First-principles data

Co2NiSn (P4/mmm) was studied in PBEsol+DMFT, where its largest paramagnetic-state d-shell local moment at long times equals 0.987 μB, its largest instantaneous d-shell magnetic moment equals 1.621 μB and its mass enhancement m*/m equals 2.757.